DFT results

| compound | space group | theory | elastic constant C11 [GPa] | elastic constant C12 [GPa] | elastic constant C13 [GPa] | elastic constant C22 [GPa] | elastic constant C23 [GPa] | elastic constant C33 [GPa] |
|---|---|---|---|---|---|---|---|---|
| RbClO2 | Cmcm | r²SCAN | 40.4 | 18.7 | 19.9 | 28.1 | 7.3 | 34.9 |
| TeO2 | P-1 | r2SCAN+rVV10 | 42.5 | 23.6 | 32.7 | 79.9 | 19.0 | 85.7 |